r2SCAN run on Pd6PbBi in P4/mmm finished: incompressibility = 143 GPa
r2SCAN+rVV10 run on BeSiP2 in I-42d finished: density = 2.48 g/cc, signed distance to the hull of all other phases (positive above) = -153 meV atom⁻¹, atomization energy per atom = 4.40 eV/atom